First-principles data

r²SCAN+SOC predicts that CdHgSSe (11$\bar{2}$0) [#156] (4.3 Å thin film) (remark: doubtful: it includes the strain energy of another functional's geometry) has a surface formation energy of 0.23 J/m2.
DFT-PBEsol predicts that wurtzite CdS (10$\bar{1}$0) [#186] (10.7 Å thin film) has a surface formation energy of 0.39 J/m2.
DFT-PBEsol gives pyrite-type HAlO$_{2}$ (001) (7.1 Å thin film) a surface formation energy of 1.00 J/m2. As measured, HAlO2 (boehmite, Cmcm) has a mean surface energy of 0.5 J/m².
DFT-PBEsol gives the (11-20) surface of In4AlP4As [R3m] (8.3 Å film) a surface formation energy of 0.65 J/m2.
vdW-DF-cx gives the (11-20) surface of wurtzite InN [P63mc] (3.5 Å film) (remark: doubtful: it includes the strain energy of another functional's geometry) a surface formation energy of 1.39 J/m2.
DFT-PBEsol gives TaRu$_{3}$ (111) [#221] (6.7 Å thin film) a surface formation energy of 2.71 J/m2.
PET-MAD-S 1.6 (machine-learned potential) gives PtCoOSe (11$\bar{2}$0) [#160] (6.1 Å thin film) a surface formation energy of 0.98 J/m2.
PET-OMAD-S (machine-learned potential) gives C40 NbSi$_{2}$ (0001) [#180] (4.4 Å thin film) a surface formation energy of 2.11 J/m2.
DFT-r2SCAN predicts that the (100) surface of NiZnAl4 [I422] (6.0 Å film) has a surface formation energy of 1.14 J/m2.
DFT-PBE predicts that bcc Au (110) (11.7 Å thin film) has a surface formation energy of 0.76 J/m2. In the lab, Au (Fm-3m) shows a mean surface energy of 1.39 J/m² (polycrystal).
DFT (LDA) predicts that the (100) surface of B3N2P [Imm2] (4.1 Å film) has a surface formation energy of 1.94 J/m2.
MACE-MPA-0 (machine-learned potential) predicts that the (111) surface of In [Im-3m] (8.8 Å film) (remark: doubtful) has a surface formation energy of 0.34 J/m2. In the lab, In (phase not stated) shows a mean surface energy of 0.674 J/m² (high temperature, printed temperature unit doubtful).
DFT (LDA) predicts that the (100) surface of CoNiB2 [Pmn21] (5.9 Å film) (remark: doubtful: it includes the strain energy of another functional's geometry) has a surface formation energy of 3.42 J/m2.
MACE-MPA-0+D3(BJ) (machine-learned potential) gives FeSi-type CoSi (001) (8.8 Å thin film) a surface formation energy of 2.84 J/m2.
DFT-PBEsol gives WMo$_{3}$ (0001) [#166] (5.5 Å thin film) (remark: doubtful: it includes the strain energy of another functional's geometry) a surface formation energy of 3.48 J/m2.
DFT-PBEsol gives the (100) surface of TlSe-type TlInS2 [I4/mcm] (3.9 Å film) a surface formation energy of 0.23 J/m2.
DFT-PBEsol predicts that GaAlP$_{2}$ (11$\bar{2}$0) [#160] (5.8 Å thin film) has a surface formation energy of 0.99 J/m2.
PBE+D3(BJ) gives Na$_{6}$ZnSn$_{2}$ (010) [#12] (5.5 Å thin film) (remark: doubtful: it includes the strain energy of another functional's geometry) a surface formation energy of 0.43 J/m2.
DFT-PBEsol gives the (10-10) surface of KAlMo2O8 [P-3m1] (4.9 Å film) (remark: doubtful: it includes the strain energy of another functional's geometry) a surface formation energy of 2.07 J/m2.
PW91 predicts that δ1-MoN (11$\bar{2}$0) (7.2 Å thin film) (remark: doubtful: it includes the strain energy of another functional's geometry) has a surface formation energy of 1.92 J/m2.
EAM (force field) gives Fe$_{3}$Co$_{2}$Ni (100) [#65] (5.8 Å thin film) a surface formation energy of 1.70 J/m2.
DFT-PBE predicts that the (100) surface of CoCu2 [I4/mmm] (4.9 Å film) has a surface formation energy of 2.16 J/m2.
SevenNet-0 (machine-learned potential) gives Fe$_{3}$Ni$_{4}$ (001) [#12] (11.6 Å thin film) a surface formation energy of 1.47 J/m2.
PET-OMat-S (machine-learned potential) predicts that NbW$_{2}$ (10$\bar{1}$0) [#164] (11.7 Å thin film) has a surface formation energy of 3.27 J/m2.
MACE-MPA-0+D3(BJ) (machine-learned potential) predicts that ScInO$_{3}$ (11$\bar{2}$0) [#161] (5.4 Å thin film) has a surface formation energy of 1.60 J/m2.
optB86b-vdW gives PtAgCuZn (110) [#25] (8.9 Å thin film) (remark: doubtful: it includes the strain energy of another functional's geometry) a surface formation energy of 1.32 J/m2.
PET-MAD-S 1.6 (machine-learned potential) gives MgCd$_{2}$SeTe$_{2}$ (11$\bar{2}$0) [#156] (9.1 Å thin film) a surface formation energy of 0.30 J/m2.
DFT-r2SCAN gives TiSe (001) [#62] (12.3 Å thin film) (remark: doubtful: it includes the strain energy of another functional's geometry) a surface formation energy of 1.32 J/m2.
PET-OMat-S (machine-learned potential) gives MgY$_{2}$C$_{2}$ (11$\bar{2}$0) [#187] (7.5 Å thin film) a surface formation energy of 0.91 J/m2.
MACE-MPA-0+D3(BJ) (machine-learned potential) gives CsTlClI (110) [#99] (13.7 Å thin film) a surface formation energy of 0.16 J/m2.
SevenNet-l3i5 (machine-learned potential) predicts that Zr$_{2}$Si (101) [#140] (6.2 Å thin film) has a surface formation energy of 1.73 J/m2.
PET-OMat-S (machine-learned potential) gives the (11-20) surface of Ge4Si3C [P3m1] (5.6 Å film) a surface formation energy of 0.53 J/m2.